Calculated properties

Compound; Symmetry; Case; Method; Remark; Result
clean AlN(10-10); -; "surface Al atom (bonded to 3 N, and to O of the adsorbate; 0.1 Å below the adsorbate-free surface's top heavy atom) beside intact adsorbed iPrOH, adsorbed at an areal density of 1.08/nm²"; PBEsol ΔSCF on r2SCAN+rVV10 geometries; "its lab check passed, but had no case like this; its calibration, in a metal, may not carry over; at best metastable, as a reacted form is lower"; core-level Al 2p3/2 binding energy (from the vacuum level of the adsorbate-free surface, calibrated to one measured line) 78.04 eV
polar Pca2_1 Hf0.5Zr0.5O2(001) slab between the (110) faces of two molybdenum electrodes shorted together; -; 8 cation planes thick, ordered alloy, bcc Mo strained to fit the film, abrupt single-domain model, polarization counted from cubic fluorite, with 1/2 O removed and 1/2 N added for each outermost cation at its top interface; PBEsol on r2SCAN+rVV10 geometries; "not checked against measurements; such voltages were far off in lab checks, mostly with the wrong sign"; built-in voltage (top electron barrier minus bottom, at zero displacement field) -0.08 V
NiSi; Pnma; randomly placed interstitial C atoms, 6.2 per 100 lattice sites, begun on the site that a DFT search chose; DFT (PBEsol); "the interstitials may not be on their most stable site; a cell changed shape, which a film might not allow; not fully relaxed"; "shortest distance from C to the nearest C 2.99 Å; shortest distance from C to the nearest Ni 1.88 Å; shortest distance from C to the nearest Si 1.80 Å; shortest distance from Ni to the nearest Ni 2.49 Å; shortest distance from Ni to the nearest Si 2.17 Å; shortest distance from Si to the nearest Si 2.45 Å"
slab model of the monoclinic ZrO2 (001) surface (P21/c, free-standing, 4 cation layers); -; H2O uptake: 2 per 27 Å² per face; r2SCAN+rVV10; not checked against measurements; "effective coordination number in cation layer 1 (counted from the surface, mean of both faces) 6.6; effective coordination number in cation layer 2 (counted from the surface, mean of both faces) 6.7"